LaLuO3 (Pnma) was studied in r²SCAN, where its compression modulus equals 155 GPa.

rhombohedral YIn(BO₃)₂ (R3̄, rhombohedral) was studied in r²SCAN, where its compression modulus equals 160 GPa.

Within GGA-PBEsol, monoclinic MnPt₁₁Ge₂₄ (P2/m, monoclinic) is found to have a compression modulus of 130 GPa.

Within r²SCAN, hexagonal LaIr₅ (P6/mmm, hexagonal) is found to have a compression modulus of 239 GPa.

BaB4Se7 (Pmn21) was studied in r²SCAN, where its compression modulus equals 56 GPa.

Within r²SCAN, NdPt2B (P6222) is found to have a compression modulus of 154 GPa.

tetragonal Li₅Sr₃Cd₂ (P4/mbm, tetragonal) was studied in r2SCAN+rVV10, where its compression modulus equals 19 GPa.

Within r²SCAN, Ti3Re2Ag (P4/mmm) is found to have a compression modulus of 170 GPa.

Within r²SCAN, tetragonal Cu₄SiP₈ (I4₁/a, tetragonal) is found to have a compression modulus of 97 GPa.

Within r²SCAN, monoclinic La₇Os₄C₉ (C2/m, monoclinic) is found to have a compression modulus of 108 GPa.

monoclinic Ba₅ScO₆ (C2/m, monoclinic) was studied in r²SCAN, where its compression modulus equals 84 GPa.

Within r²SCAN, moganite-type AlPO₄ is found to have a compression modulus of 23 GPa. In the lab, AlPO4 (berlinite, P3121) shows a bulk modulus of 29.3 GPa (298 K, adiabatic, constant electric field).

Within r2SCAN+rVV10, monoclinic CaSn₃S₄ (Cm, monoclinic) is found to have a compression modulus of 38 GPa.

orthorhombic LaNi₂PtB (Imma, orthorhombic) was studied in r²SCAN, where its compression modulus equals 139 GPa.

Within r2SCAN+rVV10, cubic BiIrS (P2₁3, cubic) is found to have a compression modulus of 144 GPa.

Zr15WO32 (P1) was studied in r²SCAN, where its compression modulus equals 229 GPa.

Within r²SCAN, tetragonal CuZn₂AlSe₄ (I4̄, tetragonal) is found to have a compression modulus of 69 GPa.

orthorhombic PbIn₂S₄ (Pnma, orthorhombic) was studied in r²SCAN, where its compression modulus equals 63 GPa.

CaLa2Bi2 (I4/mmm) was studied in r2SCAN+rVV10, where its compression modulus equals 48 GPa.

Within r²SCAN, thiospinel CuIr₂S₄ is found to have a compression modulus of 125 GPa.

monoclinic WSi₁₅C₁₆ (Cm, monoclinic) was studied in r²SCAN, where its compression modulus equals 223 GPa.

Within GGA-PBEsol, half-Heusler LaPtBi is found to have a compression modulus of 89 GPa.

Within r2SCAN+rVV10, cubic pyrochlore Cd₂Nb₂O₇ is found to have a compression modulus of 169 GPa.

Within GGA-PBEsol, tetragonal Fe₃AlSi₂ (P4/mmm, tetragonal) is found to have a compression modulus of 240 GPa.

hexagonal Y₄SnN₃ (P6₃/mmc, hexagonal) was studied in r²SCAN, where its compression modulus equals 126 GPa.

monoclinic Ag₂CdSnSeS₃ (Pc, monoclinic) was studied in r2SCAN+rVV10, where its compression modulus equals 56 GPa.

Within r²SCAN, hexagonal Mg₃PtAl₃Ge₂ (P6̄2m, hexagonal) is found to have a compression modulus of 89 GPa.

Within r2SCAN+rVV10, cubic Zr₂MoPd (Fm3̄m, cubic) is found to have a compression modulus of 164 GPa.

K3Ta(O2)4 (I-42m) was studied in r2SCAN+rVV10, where its compression modulus equals 43 GPa.

Within r2SCAN+rVV10, tetragonal BaCuTe₂ (P4/nmm, tetragonal) is found to have a compression modulus of 41 GPa.

CdBeS2 (Pna21) was studied in r²SCAN, where its compression modulus equals 76 GPa.

triclinic Bi₃Ta₁₂WO₃₆ (P1, triclinic) was studied in r²SCAN, where its compression modulus equals 95 GPa.